Computed values

- ordered Hf0.5Zr0.5O2 [No. 7], Au(Hf), polar orthorhombic phase, Hf and Zr in alternate (001) planes, charge -2, spin 1/2, about C1 symmetry, nucleus: O with 1 Hf at 2.14 Å, 2 Zr at 2.15 to 2.23 Å and 1 Au at 2.24 Å, 2.24 Å from the atom with the most spin: HSE06 hybrid DFT principal ¹⁷O hyperfine value (smallest in size) -39.0 MHz, principal ¹⁷O hyperfine value (middle in size) -39.1 MHz, principal ¹⁷O hyperfine value (largest in size) -83.9 MHz, core-polarization part of the isotropic ¹⁷O hyperfine coupling 12.0 MHz
- HfO2 [Pca21], La on Hf's site next to Ta on Hf's site, charge -3, spin 1/2, about C1 symmetry, nucleus: O with 2 Hf at 2.03 to 2.09 Å and 1 Ta at 2.09 Å, 2.09 Å from the atom with the most spin: HSE06 hybrid DFT (remark: the electron may be partly the host's own) principal ¹⁷O hyperfine value (smallest in size) 2.82 MHz, principal ¹⁷O hyperfine value (middle in size) 3.91 MHz, principal ¹⁷O hyperfine value (largest in size) -8.48 MHz, core-polarization part of the isotropic ¹⁷O hyperfine coupling 1.92 MHz
- rutile tin(IV) oxide [No. 136], Os(Sn), charge +1, spin 3/2, about D2h symmetry, nucleus: O with 1 Os at 1.98 Å and 2 Sn at 2.12 Å, 1.98 Å from the atom with the most spin, mean of 2 alike: HSE06 hybrid DFT principal ¹⁷O hyperfine value (smallest in size) 0.23 MHz, principal ¹⁷O hyperfine value (middle in size) 4.84 MHz, principal ¹⁷O hyperfine value (largest in size) -8.90 MHz, core-polarization part of the isotropic ¹⁷O hyperfine coupling 3.82 MHz
- alpha-aluminum(III) oxide, Mg(Al)-Ge(Al) complex, charge -1, spin 1/2, about C3 symmetry, nucleus: O with 2 Al at 1.83 to 1.84 Å, 1 Ge at 2.02 Å and 1 Mg at 2.11 Å, 2.02 Å from the atom with the most spin, mean of 3 alike: HSE06 hybrid DFT (remark: this charge is never the stable one) principal ¹⁷O hyperfine value (smallest in size) -45.5 MHz, principal ¹⁷O hyperfine value (middle in size) -45.6 MHz, principal ¹⁷O hyperfine value (largest in size) -75.0 MHz, core-polarization part of the isotropic ¹⁷O hyperfine coupling 7.05 MHz
- α-quartz silicon(IV) oxide [No. 154], Na(i)-N(O) complex, charge +1, spin 1/2, about C1 symmetry, nucleus: O with 2 Si at 1.59 to 1.62 Å, 2.74 Å from the atom with the most spin: HSE06 hybrid DFT principal ¹⁷O hyperfine value (smallest in size) 1.29 MHz, principal ¹⁷O hyperfine value (middle in size) 1.65 MHz, principal ¹⁷O hyperfine value (largest in size) -5.70 MHz, core-polarization part of the isotropic ¹⁷O hyperfine coupling 1.76 MHz
- rutile titanium(IV) oxide, Co(Ti), charge 0, spin 1/2, about C1 symmetry, nucleus: O with 1 Co at 1.89 Å and 2 Ti at 1.92 to 1.98 Å, 1.89 Å from the atom with the most spin, mean of 3 alike: HSE06 hybrid DFT (remark: a lower, rearranged state exists) principal ¹⁷O hyperfine value (smallest in size) -3.31 MHz, principal ¹⁷O hyperfine value (middle in size) -13.6 MHz, principal ¹⁷O hyperfine value (largest in size) 13.7 MHz, core-polarization part of the isotropic ¹⁷O hyperfine coupling -2.95 MHz
- baddeleyite (zirconium(IV) oxide), Tc(Zr), charge -1, spin 1, about C1 symmetry, nucleus: O with 2 Zr at 2.00 to 2.13 Å and 1 Tc at 2.02 Å, 2.02 Å from the atom with the most spin: HSE06 hybrid DFT principal ¹⁷O hyperfine value (smallest in size) 2.15 MHz, principal ¹⁷O hyperfine value (middle in size) 3.91 MHz, principal ¹⁷O hyperfine value (largest in size) -5.45 MHz, core-polarization part of the isotropic ¹⁷O hyperfine coupling 1.14 MHz
- cubic yttrium sesquioxide, Zr(Y)-F(O) complex, charge -1, spin 1/2, on the Y site with 6 O at a mean 2.28 Å, about C1 symmetry, nucleus: O with 4 Y at 2.22 to 2.30 Å, 4.07 Å from the atom with the most spin: HSE06 hybrid DFT principal ¹⁷O hyperfine value (smallest in size) -13.2 MHz, principal ¹⁷O hyperfine value (middle in size) -13.8 MHz, principal ¹⁷O hyperfine value (largest in size) -24.7 MHz, core-polarization part of the isotropic ¹⁷O hyperfine coupling 2.34 MHz
- hexagonal La2O3 [P-3m1], Mn on La's site, charge 0, spin 2, about C1 symmetry, nucleus: O with 1 Mn at 1.89 Å and 3 La at 2.41 to 2.53 Å, 1.89 Å from the atom with the most spin, mean of 2 alike: HSE06 hybrid DFT principal ¹⁷O hyperfine value (smallest in size) -1.34 MHz, principal ¹⁷O hyperfine value (middle in size) -4.16 MHz, principal ¹⁷O hyperfine value (largest in size) 4.58 MHz, core-polarization part of the isotropic ¹⁷O hyperfine coupling 0.62 MHz
- β-Ga2O3 [C2/m], Ca on Ga's site next to N on O's site, charge +3, spin 1/2, on the O site with 3 Ga at a mean 1.91 Å and the Ga site with 6 O at a mean 2.00 Å, about C1 symmetry, nucleus: O with 1 N at 1.36 Å and 2 Ga at 2.02 to 2.15 Å, 1.36 Å from the atom with the most spin: HSE06 hybrid DFT principal ¹⁷O hyperfine value (smallest in size) 5.00 MHz, principal ¹⁷O hyperfine value (middle in size) 7.63 MHz, principal ¹⁷O hyperfine value (largest in size) -62.9 MHz, core-polarization part of the isotropic ¹⁷O hyperfine coupling 16.4 MHz
- wurtzite ZnO [P63mc], Ag on Zn's site next to a vacancy of O, charge +2, spin 1/2, about Cs symmetry, nucleus: O with 3 Zn at 1.94 to 2.00 Å and 1 Ag at 2.04 Å, 2.04 Å from the atom with the most spin, mean of 2 alike: HSE06 hybrid DFT principal ¹⁷O hyperfine value (smallest in size) 4.20 MHz, principal ¹⁷O hyperfine value (middle in size) 4.77 MHz, principal ¹⁷O hyperfine value (largest in size) -64.2 MHz, core-polarization part of the isotropic ¹⁷O hyperfine coupling 19.5 MHz
- magnesium monoxide (MgO) [No. 225], vanadium substituting for Mg, charge 0, spin 3/2, about Oh symmetry, nucleus: O with 5 Mg at 2.08 to 2.11 Å and 1 V at 2.14 Å, 2.14 Å from the atom with the most spin, mean of 6 alike: HSE06 hybrid DFT principal ¹⁷O hyperfine value (smallest in size) 0.24 MHz, principal ¹⁷O hyperfine value (middle in size) 0.24 MHz, principal ¹⁷O hyperfine value (largest in size) 3.12 MHz, core-polarization part of the isotropic ¹⁷O hyperfine coupling 0.73 MHz
- zircon-type hafnium(IV) silicate, v(O)-Y(Hf) complex, charge 0, spin 1/2, about Cs symmetry, nucleus: O with 1 Si at 1.63 Å and 2 Hf at 2.11 to 2.31 Å, 3.29 Å from the atom with the most spin, mean of 2 alike: HSE06 hybrid DFT (remark: this charge is never the stable one) principal ¹⁷O hyperfine value (smallest in size) -2.19 MHz, principal ¹⁷O hyperfine value (middle in size) -2.34 MHz, principal ¹⁷O hyperfine value (largest in size) -7.24 MHz, core-polarization part of the isotropic ¹⁷O hyperfine coupling 1.13 MHz
- carbon (C) [No. 227], Sn(C)-O(C) complex, charge +1, spin 1/2, about Cs symmetry, nucleus: O with 2 C at 1.45 Å and 1 Sn at 1.88 Å, part of the defect, 2.09 Å from the atom with the most spin: HSE06 hybrid DFT principal ¹⁷O hyperfine value (smallest in size) -203 MHz, principal ¹⁷O hyperfine value (middle in size) -204 MHz, principal ¹⁷O hyperfine value (largest in size) -239 MHz, core-polarization part of the isotropic ¹⁷O hyperfine coupling 5.41 MHz
- α-quartz germanium(IV) oxide [No. 152], Y(Ge)-Si(Ge) complex, charge 0, spin 1/2, about C1 symmetry, nucleus: O with 1 Ge at 1.80 Å and 1 Y at 2.48 Å, with the most spin: HSE06 hybrid DFT (remark: a lower, rearranged state exists) principal ¹⁷O hyperfine value (smallest in size) 88.3 MHz, principal ¹⁷O hyperfine value (middle in size) 91.6 MHz, principal ¹⁷O hyperfine value (largest in size) -314 MHz, core-polarization part of the isotropic ¹⁷O hyperfine coupling 115 MHz